DFT results

Compound, Symmetry, Theory, Calculated band gap [eV]
KNaLa2Ag(BO3)3, Ima2, HSE, 4.00
HfTiWGa4, I-4m2, r²SCAN, 0.00
CN4Zr5, R-3m, r²SCAN, 0.00
C6CaCuNaSi, P3m1, r²SCAN, 0.00
ordered Ge0.5Si0.5O2, P3_121, DD-r²SCANH with spin-orbit coupling, 8.97
GaOs3Sc2, P6_3/mmc, r²SCAN, 0.00
Ag2SiTe4Zn, I-4, r²SCAN, 1.08
NaLa2Al3Hf2O12, I41/acd, HSE, 5.75